First-principles data

Task: estimate the r²SCAN result for ordered In0.25Al0.75P0.75As0.25 (#8).
Answer: a-axis lattice constant 13.21 Å, lattice parameter b 3.979 Å and cell length c 6.895 Å

Task: estimate the r2SCAN+SOC result for a neutral vacant Te site (VTe) (site 3 of 4) in Sn3AuTe4 (#160) (cell size N_atoms = 32).
Answer: DOS near EF (about ±0.4 eV) 0.281 states/eV per atom

Q: What does LDA give for Ru4Al4NiCu (#83) (remark: doubtful: it includes the strain energy of another functional's geometry)?
A: The CuAl2Ru2–NiAl2Ru2 mixing energy (P4/m endmembers as reference) is -3.835 meV/atom.

Q: What does r²SCAN give for a P-on-O substitution (PO) (site 2 of 3) in PtSrBaO3 (#12) (sublattice concentration 1/18)?
A: The cell spin magnetic moment is 1 μB and the largest atomic spin magnetic moment is 0.321 μB.